When TaPd5Ag2 [I4/mmm] is calculated with r2SCAN, the resistivity times mean free path along worst axis is 24.0 ×10⁻¹⁶ Ω m².